{"formula": "Ge-Ge bond oxidation by HO₂⁻ in water (Ge cluster model GeH₂(GeH₃)-GeH₃)", "case": "3 extra explicit waters, c(etchant) = 1 mol/L, oxidation in one step", "xc": "ωB97M-V/SMD//B3LYP-D4", "remark": "this method missed its lab check; probably too high, as this functional overestimates saddles with a long O-O bond", "Gibbs energy of the transition state relative to the separated reactants (2 Ge-O bonds form, Ge-Ge breaks, O-O breaks and H transfer, 25 °C) [kJ/mol]": 120.7}
{"formula": "the aqueous oxidation of the Si-H bond of Si-H at a corner of a ten-atom cage cut from silicon and capped with H, as on a (111) face (a cluster model of silicon) by peracetic acid", "case": "3 further explicit waters, etchant at 1 mol/L, one-step oxidation", "xc": "ωB97M-V/SMD//B3LYP-D4", "remark": "this method missed its lab check; probably too high, as this functional overestimates saddles with a long O-O bond", "Gibbs free energy of activation relative to the separated reactants at 25 °C (Si–O and H–O forming, Si–H and O–O breaking, 4 H transferred) [kJ/mol]": 138.6}